DFT results

We ran r2SCAN-L on PdPtAg2O4 (space group P2/m) and found that its energy of mixing from PdAgO2 and PtAgO2 in the P2/m structure is 12.29 meV/atom.